{"formula": "SiMe3(NEt2) adsorbed on amorphous SiO2 with 4.1 OH per nm²", "case": "coverage 0.69 per nm², reacted: SiC7H20N (with H from the surface, unbound)", "xc": "r2SCAN+rVV10", "remark": "this method missed its lab check; one small patch, and a learned potential made the glass; the surface is metastable, as it has a lower form; other products may be lower", "E_ads for reactive adsorption from the gas phase (negative if exothermic) [eV]": -1.08}
{"formula": "F2 adsorbed on bare TiN(100)", "case": "coverage 0.86 per nm², reacted: split into 2 × F (on Ti), 1 F-F bond opened", "xc": "r2SCAN+rVV10", "remark": "this method missed its lab check", "E_ads for reactive adsorption from the gas phase (negative if exothermic) [eV]": -9.23}
{"formula": "AlMe3 adsorbed on fluorinated anatase TiO2(101), with 5.2 terminal F and 5.2 bridging F per nm²", "case": "coverage 0.86 per nm², reacted: split into AlCH3 (on F) and C2H6 (unbound), 2 Al-C bonds opened and 1 C-C bond formed", "xc": "rev-vdW-DF2//r2SCAN+rVV10", "remark": "not checked against measurements; electrons probably enter the slab's conduction band, so it's sensitive to the cell and method; counts from the monomer, though the vapour can be largely dimers; other products may be lower", "E_ads for reactive adsorption from the gas phase (negative if exothermic) [eV]": -3.78}
{"formula": "GaN(0001) with three F for every four top Ga atoms and adsorbed SiH₄", "case": "coverage 0.95 per nm², reacted: split into SiH3 (on F) and H (on Ga), 1 Si-H bond opened", "xc": "ωB97M-V//r2SCAN+rVV10", "remark": "not checked against measurements; the slab has an unscreened polarization field; other products may be lower", "E_ads for reactive adsorption from the gas phase (negative if exothermic) [eV]": -1.42}